Simulation summary

According to HSE06@PBE, InAl4GaN6 (P3m1, no. 156) has a computed smallest direct gap of 2.737 eV.
According to DFT (PBEsol), AsSbSTe2 (Cm, no. 8) has a mean As-site bond distance (CN = 6) of 2.833 Å.